Calculated properties

rock salt scandium(III) nitride by DFT (PBEsol) => D(E) averaged from about 0.4 eV below to about 0.4 eV above EF 0.041 states/eV per atom, VRH shear modulus G 167.1 GPa, Hill Young's modulus EH 397.9 GPa, single-crystal elastic constant C11 429.6 GPa, single-crystal elastic constant C12 106.5 GPa, single-crystal elastic constant C44 171.0 GPa
SiGe(001) surface (space group C2/c), 11.1 Å film, hydrogen-capped by DFT-LDA => EA 3.79 eV
ZrSnGeSi3N8 (space group R3m), neutral nitrogen vacancy (next to 1 Ge, 2 Si and 1 Zr), 28-atom cell by DFT (PBEsol) => cell spin magnetic moment 0.998 μB, maximum atom-resolved spin moment 0.216 μB
Ta2NbC3(001) surface (space group Immm), 14.3 Å film by RPBE (remark: doubtful: it includes the strain energy of another functional's geometry) => surface energy σ 3.24 J m⁻²